Computed values

r2SCAN+rVV10 predicts that rhombohedral ordered Ta$_{0.75}$Nb$_{0.25}$S$_2$ (R3m) has a theoretical band gap of 0.00 eV. r2SCAN+D3(BJ)-ATM predicts that Pd substituting for Ag in AuAgF6 (P312) (1 in 6) has an energy of substitution of 0.13 eV. optB86b-vdW predicts that an ultrathin sheet of orthorhombic TiTe$_5$ (Cmcm) (1-layer-thick film) has a DOS near E$_F$ (about ±0.2 eV) of 0.133 states/eV per atom. GAM predicts that $\mathrm{W_{V}}$ in monoclinic CaV$_2$O$_6$ (C2/m) (1/6 substitution) has a total spin magnetic moment of the cell of 0.999 Bohr magnetons and a highest spin moment of any atom of 0.301 Bohr magnetons. N12 gives neutral $\mathrm{C_{i}}$ in cubic MoRh$_7$ (Fm$\bar{3}$m) (cell size N$_{atoms}$ = 32) a DOS near E$_F$ (about ±0.4 eV) of 1.203 states/eV per atom. LDA predicts that Pd substituting for Sn in L12 Pt3Sn (Pm-3m) (1 in 8) (remark: doubtful: it includes the strain energy of another functional's geometry) has an energy of substitution of 1.97 eV. r2SCAN gives neutral $\mathrm{Mo_{Ag}}$ (site 2 of 2) in monoclinic Mo$_{12}$PtAg$_2$Al (P2/m) (32-atom supercell, elemental reference states) a ΔE$_f$ of -1.40 eV. r2SCAN gives Mo substituting for Zr in Zr2S (P63/mmc) (1 in 16) an energy of substitution of 2.33 eV. HSE06 gives Ir4Pt5 (I4/mmm) (remark: doubtful: it includes the strain energy of another functional's geometry) a formation energy per atom of 0.09 eV atom⁻¹. HSE06 predicts that $\mathrm{Cl_{Se}}$ (next to 1 Mo and 2 V) in orthorhombic MoVSe$_4$ (Pmma) (dopant: Cl, 6.25%) (remark: doubtful) has a total spin magnetic moment of the cell of 2.999 Bohr magnetons and a highest spin moment of any atom of 1.425 Bohr magnetons. PET-OMAD-S (machine-learned potential) predicts that $\mathrm{Na_{Ta}}$ in trigonal TaSi$_2$ (P3$_2$12) (1/9 substitution) has an energy of substitution of 3.94 eV. HSEsol gives the (110) tetragonal TiTa$_2$Ru$_4$Al surface (P4/mmm) (t$_{film}$ = 4.4 Å) a DOS near E$_F$ (about ±0.2 eV) of 0.482 states/eV per atom.